| crystal | space group | system | method | shortest chlorine-copper distance [Å] | off-centre shift of chlorine relative to its lattice site [Å] |
|---|---|---|---|---|---|
| Cu | Fm-3m | Mo-Cl pair (Mo on Cu's site and Cl on Cu's site), 108-site supercell, 3.96 Å apart, on lattice sites 3.57 Å apart, sharing no host neighbours | r2SCAN | 2.41 | 0.35 |